Calculated properties

When Co5Ga4Al in P4/mmm, #123 (-0.75% strain applied along the [110] axis) is calculated with r2SCAN, the average transverse strain is 0.212 %.

When Ga3AlPAs3 in P3m1 (+2% biaxial strain in the (10-10) plane) is calculated with SCAN+rVV10, the theoretical direct band gap is 0.858 eV.

When Y3MnAl3SiGe in P-6, #174 (moments aligned ferromagnetically) is calculated with HSE06 (remark: doubtful: it includes the strain energy of another functional's geometry), the ΔE_f is -0.64 eV/atom.

We ran HSE06 on Al2GeSe in I-42d (at 4 GPa) and found that its V/N is 22.4 Å3/atom.